First-principles data

Crystal	Case	Theory	Remark	Gibbs energy of reaction at 25 °C [kJ/mol]
aqueous reaction HF + H9N3O2Si3 (SMILES O[Si]1(O)N[SiH2]N[SiH2]N1) → SiF(OH)2(NHSiH2NHSiH2NH2)	1 mol dm⁻³ in pure water, undissociated forms, no explicit solvent	DLPNO-CCSD(T)/CBS//B3LYP-D4 plus ωB97M-V/SMD solvation	checked against only a few measurements; the continuum hydrates HF too weakly	-67.3
transformation of H<sub>2</sub>O<sub>2</sub> plus Si(OH)<sub>3</sub>(NHSiH<sub>3</sub>) into SiH<sub>3</sub>(NH<sub>2</sub>) plus Si(OH)<sub>3</sub>(OOH) under aqueous conditions	1 mol dm⁻³ in pure water, undissociated forms, no explicit solvent	PBE0-D3(BJ)/SMD//B3LYP-D4	checked against only a few measurements	-10.0